amorphous In-Ga-O with In:Ga = 1:1, O atom (bonded to 2 In and 1 Ga; 3.08 Å from the defect) at an O vacancy holding two H (charge 0; as two H on metals; the missing O was bonded to 2 In and 2 Ga; nearest metals Ga at 2.2 Å, Ga at 2.2 Å, In at 2.3 Å, In at 2.8 Å and In at 3.4 Å)
functional: r2SCAN
remark: not checked against measurements; a learned potential made the glass; with the core hole its sign may differ
O 1s binding energy shift in the initial-state approximation, relative to the O mean in the pristine film: 0.30 eV
initial-state ΔBE(O 1s) vs. the same atom without the defect: 0.04 eV

amorphous Ga-Zn-O with Ga:Zn = 5:1, O atom (bonded to 3 Ga; 2.09 Å from the defect) at an O vacancy holding two H (charge 0; as two H on metals; the missing O was bonded to 3 Ga; nearest metals Ga at 1.7 Å, Ga at 1.9 Å, Ga at 2.0 Å, Ga at 3.2 Å and Zn at 3.2 Å)
functional: r2SCAN
remark: not checked against measurements; a learned potential made the glass; includes a lasting rearrangement of the glass; with the core hole its sign may differ
O 1s binding energy shift in the initial-state approximation, relative to the O mean in the pristine film: 0.01 eV
initial-state ΔBE(O 1s) vs. the same atom without the defect: 0.53 eV

amorphous InGaZnO4, O atom (bonded to 1 In and 2 Ga; 3.58 Å from the defect) at an O vacancy holding one H (charge -1; as H on metal; the missing O was bonded to 1 In and 2 Ga; nearest metals Ga at 1.7 Å, Ga at 1.8 Å, In at 2.4 Å, Zn at 2.8 Å and Zn at 3.2 Å)
functional: r2SCAN
remark: not checked against measurements; a learned potential made the glass; metals trap two of the electrons, and in HSE06 such forms are almost never as stable as charge +1; without the cell's charged background, about 0.2 eV higher per unit of positive charge; with the core hole its sign may differ
O 1s binding energy shift in the initial-state approximation, relative to the O mean in the pristine film: 0.37 eV
initial-state ΔBE(O 1s) vs. the same atom without the defect: -0.06 eV

amorphous In-Zn-O with In:Zn = 2:1, O atom (bonded to 2 In and 2 Zn; 2.87 Å from the defect) at an O vacancy with one H 2.7 Å away (charge -1; as H on metal; the missing O was bonded to 3 In and 1 Zn; the metals nearest to the vacant site are In at 1.5 Å, In at 2.1 Å, Zn at 2.2 Å, In at 2.4 Å and In at 3.7 Å)
functional: r2SCAN
remark: not checked against measurements; a learned potential made the glass; it may ionize in a larger cell; metals trap two of the electrons, and in HSE06 such forms are almost never as stable as charge +1; without the cell's charged background, about 0.2 eV higher per unit of positive charge; with the core hole its sign may differ
O 1s binding energy shift in the initial-state approximation, relative to the O mean in the pristine film: -0.17 eV
initial-state ΔBE(O 1s) vs. the same atom without the defect: -0.11 eV

amorphous multicomponent oxide with In, Ga and Zn cations in a mole ratio of 3:2:1, O atom (bonded to 3 In and 1 Zn; 3.35 Å from the defect) at interstitial H (charge -1; as H on metal; nearest metals Zn at 1.6 Å, In at 1.9 Å, In at 2.8 Å, Ga at 3.1 Å and In at 3.4 Å)
functional: r2SCAN
remark: not checked against measurements; a learned potential made the glass; usually not the lowest form at this charge; includes a lasting rearrangement of the glass; without the cell's charged background, about 0.2 eV higher per unit of positive charge; with the core hole its sign may differ
O 1s binding energy shift in the initial-state approximation, relative to the O mean in the pristine film: -0.29 eV
initial-state ΔBE(O 1s) vs. the same atom without the defect: -0.07 eV

amorphous In-Zn-O with In:Zn = 1:5, O atom (bonded to 4 Zn; 3.63 Å from the defect) at an O vacancy (charge +2; the missing O was bonded to 4 Zn; nearest metals Zn at 2.0 Å, Zn at 2.1 Å, Zn at 2.3 Å, Zn at 2.5 Å and Zn at 3.3 Å)
functional: r2SCAN
remark: not checked against measurements; a learned potential made the glass; includes a lasting rearrangement of the glass; without the cell's charged background, about 0.2 eV higher per unit of positive charge; with the core hole its sign may differ
O 1s binding energy shift in the initial-state approximation, relative to the O mean in the pristine film: 0.36 eV
initial-state ΔBE(O 1s) vs. the same atom without the defect: 0.36 eV

amorphous In-Ga-Zn oxide (In:Ga:Zn = 1:3:6), O atom (bonded to 2 In and 2 Zn; 2.85 Å from the defect) at an O vacancy (charge +2; the missing O was bonded to 1 In and 3 Zn; nearest metals Zn at 2.2 Å, Zn at 2.2 Å, Zn at 2.3 Å, In at 2.4 Å and Zn at 3.0 Å)
functional: r2SCAN
remark: not checked against measurements; a learned potential made the glass; includes a lasting rearrangement of the glass; without the cell's charged background, about 0.2 eV higher per unit of positive charge; with the core hole its sign may differ
O 1s binding energy shift in the initial-state approximation, relative to the O mean in the pristine film: 0.04 eV
initial-state ΔBE(O 1s) vs. the same atom without the defect: 0.38 eV

amorphous multicomponent oxide with In, Ga and Zn cations in a mole ratio of 1:4:1, O atom (bonded to 1 In, 2 Ga and 1 Zn; 3.71 Å from the defect) at an O vacancy (charge 0; the missing O was bonded to 2 Ga and 1 Zn; nearest metals Ga at 1.6 Å, Zn at 1.7 Å, Ga at 2.2 Å, Ga at 2.6 Å and In at 3.3 Å)
functional: r2SCAN
remark: not checked against measurements; a learned potential made the glass; with the core hole its sign may differ
O 1s binding energy shift in the initial-state approximation, relative to the O mean in the pristine film: -0.06 eV
initial-state ΔBE(O 1s) vs. the same atom without the defect: -0.02 eV